Simulation summary

Compound; Symmetry; Functional; Result
Cs2HgSn3Br8; R3m, #160; r2SCAN+rVV10; E_form -1.02 eV per atom
Mg8InBi6; R-3, #148; r2SCAN+rVV10; "indium 5s occupation number per atom 1.5; normalized first moment of the occupied In 5s projected density of states about EF -4.29 eV; indium 5p occupation number per atom 1.6; bismuth 6s occupation number per atom 1.8; normalized first moment of the occupied Bi 6s projected density of states about EF -10.75 eV; bismuth 6p occupation number per atom 4.6"
TiGa3; Pm-3m, #221; r2SCAN meta-GGA; "λ_dip (reflectance) 420 nm; reflectivity at the dip 46 %"
C5H12N2O3; P2/c; r2SCAN+rVV10; valence-band separation Ev1 − Ev2 0.00 eV